Simulation summary

Within r2SCAN+rVV10, Hf0.5Zr0.5O2 with the monoclinic P21/c structure, Fe acceptors on 12.5% of the cation sublattice, O-site vacancies (3.12%) providing charge compensation (stress-free, one quasi-random Hf14Zr14Fe4O62 cell) is found to have a monoclinic angle of 99.2 degrees, a volume per cation site of 34.38 Å³ and a net spin moment of the cell (from a start with parallel spins) of 20 μB.
Within DFT (r2SCAN), an O atom (bonded to 1 In, 1 Ga and 2 Zn at 1.96 to 2.14 Å) in amorphous In-Ga-Zn-O (In:Ga:Zn = 2:2:1) (defect-free, quenched sample 5) (remark: such values missed their lab check; a learned potential made the glass) is found to have a quadrupole coupling C_Q of ¹⁷O of 3.17 MHz and a field-gradient asymmetry η of 0.58.
Tetrakis(dimethylamido)hafnium adsorbed on a full inhibitor layer of 1,3-dimethylimidazol-2-ylidene (bound by IMe → C5H7N2* + ½ H2; 3.4 per nm²), less one molecule per cell, on bare copper(111) (1.48 nm² cell) was studied in transition-state theory on r2SCAN+rVV10 (remark: not checked against measurements; with estimated vibrations), where its Arrhenius activation energy of molecular desorption (250 °C) equals 0.97 eV, its log10 of the prefactor of molecular desorption in s⁻¹ (250 °C) equals 19.1, its log10 of the rate constant of molecular desorption in s⁻¹ (150 °C) equals 7.5, its log10 of the rate constant of molecular desorption in s⁻¹ (250 °C) equals 9.8 and its log10 of the rate constant of molecular desorption in s⁻¹ (350 °C) equals 11.2.
Within LAK on r2SCAN geometries, a Zn atom (neighbours O at 1.89, 1.90, 1.98 and 2.25 Å; nearest metal Ga at 2.70 Å; 4.62 Å from the defect) at an O vacancy (charge +1; the missing O was bonded to 1 In, 1 Ga and 1 Zn; nearest metals Ga at 1.5 Å, Zn at 2.0 Å, In at 2.4 Å, Zn at 3.0 Å and In at 3.6 Å) in low-density amorphous InGaZnO4 (5.24 g/cm³) (remark: not checked against measurements; a learned potential made the glass; the isotropic part lacks core polarization; this form is never the stable one in HSE06) is found to have an isotropic ⁶⁷Zn hyperfine coupling of 22.3 MHz, a principal ⁶⁷Zn hyperfine value (smallest in size) of 21.0 MHz, a principal ⁶⁷Zn hyperfine value (middle in size) of 21.6 MHz and a principal ⁶⁷Zn hyperfine value (largest in size) of 24.2 MHz.
the reaction Rh(CH2CHCHCH2)Cp(g) + 5/6 chd(g) → Rh(s) + 3/2 C6H6(g) + CpH(g) + 4/3 H2(g) (chd: 1,3-cyclohexadiene) was studied in RPBE//rev-vdW-DF2 (remark: this method missed its lab check, putting depositions too far uphill), where its electronic reaction energy equals -0.83 eV, its reaction free energy with each gas at 1 bar (200 °C) equals -2.30 eV, its reaction free energy with each gas at 1 bar (300 °C) equals -2.55 eV and its reaction free energy with each gas at 1 bar (400 °C) equals -2.80 eV.
Within LAK + Boltzmann transport, Al/Sc-terminated L12 Al3Sc(210) with a flat, clean surface (primitive surface cell) (remark: the same calculation in r2SCAN missed its lab check on pure metals) is found to have a diffuseness 1 - p of electron scattering (share of drift momentum lost, 0 if specular) of 0.633, an added resistivity times thickness per surface of a thick film (averaged over current directions) of 16.17 μΩ cm nm, an added resistivity times thickness per surface of a thick film (current along [001]) of 13.34 μΩ cm nm, an added resistivity times thickness per surface of a thick film (current along [1-20]) of 19.00 μΩ cm nm, a diffuseness 1 - p of electron scattering (share of drift momentum lost, 0 if specular) (before relaxation) of 0.632 and an added resistivity times thickness per surface of a thick film (if it were fully diffuse) of 25.57 μΩ cm nm.
An interstitial Li atom in wurtzite BeO (P63mc) was studied in DFT (r2SCAN) (remark: a lower state may be missing), where its unpaired electrons (charge +1) equals 0.0 and its unpaired electrons (charge 0) equals 1.
Bis(cyclopentadienyl)dihydridomolybdenum adsorbed on a full inhibitor layer of bis(dimethylamino)dimethylsilane (bound by SiMe2(NMe2)2 → SiC6H17N2* + ½ H2; 2.0 per nm²), less one molecule per cell, on bare molybdenum(110) (1.54 nm² cell, gas at 10 Pa) was studied in transition-state theory on r2SCAN+rVV10 (remark: not checked against measurements; with estimated vibrations), where its log10 of the equilibrium fractional coverage by the intact molecule, ignoring reactions (250 °C) equals 0.0.
C on O's site next to Ga on Si's site in alpha-quartz SiO2 (P3221) (charge 0, spin 1/2, about C1 symmetry, nucleus: Si with 3 O at 1.61 to 1.62 Å and 1 C at 1.83 Å, 1.83 Å from the atom with the most spin) was studied in DD-PBE0 on HSE06 geometries, where its net spin on the atom (in its Voronoi cell) equals 0.028 electrons.
Within r2SCAN+rVV10 on rescaled r2SCAN geometries, B trapped at a vacancy of W in WSi2 (I4/mmm) (remark: not checked against measurements) is found to have a log10 of the vacancies per host atom needed to trap half of the B (100 °C) of -11.9, a log10 of the vacancies per host atom needed to trap half of the B (400 °C) of -7.1 and a log10 of the vacancies per host atom needed to trap half of the B (800 °C) of -4.8.
A vacancy of O next to a vacancy of O in hexagonal La2O3 (P-3m1) (charge +1, spin 1/2, on the O site with 6 La at a mean 2.73 Å and the O site with 4 La at a mean 2.39 Å, about Cs symmetry, nucleus: La with 6 O at 2.33 to 2.74 Å, 6.69 Å from the atom with the most spin) was studied in hybrid DFT (HSE06), where its net spin on the atom (in its Voronoi cell) equals 0.084 electrons, its net s spin on the atom (in its PAW sphere) equals 0.002 electrons, its net p spin on the atom (in its PAW sphere) equals 0.006 electrons, its net d spin on the atom (in its PAW sphere) equals 0.015 electrons and its net f spin on the atom (in its PAW sphere) equals 0.003 electrons.
Within harmonic transition-state theory on optB88-vdW//rev-vdW-DF2, the reaction CH2NC* → CH2* + CN* on Si-terminated NiSi2(111) (remark: the same calculation in rev-vdW-DF2 missed its lab check on barriers) is found to have a log10 of the forward rate constant in s⁻¹ (200 °C) of 4.7, a log10 of the forward rate constant in s⁻¹ (300 °C) of 6.4, a log10 of the forward rate constant in s⁻¹ (400 °C) of 7.6 and a log10 of the backward rate constant in s⁻¹ (300 °C, per site at unit coverages) of 3.4.
Within harmonic transition-state theory on r2SCAN+rVV10//rev-vdW-DF2, the reaction Co(tmeda)(C2H5)Cl* + H* → Co(tmeda)Cl* + C2H6* on Al/Co-terminated CoAl(110) (tmeda: tetramethylethylenediamine) (remark: the same calculation in rev-vdW-DF2 missed its lab check on barriers; the energy of spin polarization is rev-vdW-DF2's; the program warned about an electronic state; the slab's lower magnetic state isn't used) is found to have a log10 of the forward rate constant in s⁻¹ (200 °C, per site at unit coverages) of -0.4, a log10 of the forward rate constant in s⁻¹ (300 °C, per site at unit coverages) of 2.0, a log10 of the forward rate constant in s⁻¹ (400 °C, per site at unit coverages) of 3.7 and a log10 of the backward rate constant in s⁻¹ (300 °C, per site at unit coverages) of -4.1.
Within HISS, missing O atom near the interface of amorphous Al2O3 with amorphous SiO2 (5.4 Å into the amorphous Al2O3 from interface 2, at a site bonded to 2 Al) (remark: one site in one model; a nearby site is lower; a lower state of another sort isn't counted; includes a wider rearrangement of the stack; not converged with the cell's size; a lower structure may be missing; the same calculation in HSE06 missed its lab check) is found to have an effective correlation energy U (charge +1) of -1.58 eV.
Within rev-vdW-DF2 on r2SCAN+rVV10 geometries, the reaction Si-O + HF → Si-F + H-O of one molecule with one Si-O bond in methyl-terminated OSG (SiCOH) with Me/Si ≈ 0.67 (Si27C18O45H54 cell) (at one 1.64 Å bond picked for a low transition state, with the attacked Si bonded to 3 O and 1 C, and the leaving O to 2 Si at an angle of 127° to the bond) (remark: barely checked against measurements; the glass is a bond-switching model; probably about 0.2 eV too low, to judge by coupled cluster on molecules) is found to have a transition-state energy (relative to the free gas and the empty glass) of 0.62 eV and an activation barrier (from the molecule's lowest state beside the bond) of 0.98 eV.
Within HSE06 on r2SCAN geometries, an H atom (neighbours Zn at 1.71 Å (which has 5 O), Zn at 1.72 Å (4 O); nearest O at 2.49 and 2.55 Å) at an O vacancy holding two H (charge 0; as two H on metals; the missing O was bonded to 2 In and 2 Zn; nearest metals Zn at 1.9 Å, In at 2.1 Å, In at 2.2 Å, Zn at 3.0 Å and Zn at 3.3 Å) in a-In-Zn-O (cation ratio In:Zn = 1:2) (remark: such values missed their lab check, which had only other elements; a learned potential made the glass; the sign means little, as η is near 1) is found to have a quadrupole coupling C_Q of ²H of 0.037 MHz and a field-gradient asymmetry η of 0.98.